Calculated properties

compound & symmetry & system & method & remark & defect formation enthalpy ΔH$_f$ [eV] \\
\hline
trigonal TiSn$_2$S$_3$Se$_3$ & #156 & neutral Se vacancy (site 1 of 3), 36-atom cell, μ$_i$ = μ$_i$(pure element) & DFT (LDA) & doubtful: it includes the strain energy of another functional's geometry & 1.2 \\
Hg6SSe2Te3 & P3m1 & neutral Hg-on-Se antisite (site 2 of 2), 36-atom cell, from the pure elements & DFT-PBEsol & - & 1.5 \\
Hg2ZnTe3 & C2 & neutral Li interstitial, 24-atom cell, from the pure elements & PBE+D3(BJ) & doubtful: it includes the strain energy of another functional's geometry & -0.6 \\
rhombohedral Ta$_3$W$_4$ & #146 & neutral W vacancy (site 2 of 2), 35-atom cell, W-rich growth conditions & DFT (r2SCAN) & - & 4.2 \\
tetragonal ScSi$_2$NbO$_8$ & #119 & neutral antisite Nb on the Si sublattice (site 2 of 2), 36-atom cell, μ$_i$ = μ$_i$(pure element) & DFT-PBEsol & - & 3.3 \\
monoclinic Ga$_2$Al$_2$SiO$_8$ & #12 & neutral Al vacancy, 26-atom cell, μ$_i$ = μ$_i$(pure element) & PBE+D3 & doubtful: it includes the strain energy of another functional's geometry & 12.5 \\
tetragonal Nb$_2$VCN$_2$ & #139 & neutral vanadium vacancy, 30-atom cell, μ$_i$ = μ$_i$(pure element) & DFT-PBE & - & 1.6 \\
ThTiB4 & Cmmm & neutral Ti vacancy, 24-atom cell, from the pure elements & DFT (r2SCAN) & - & 4.0 \\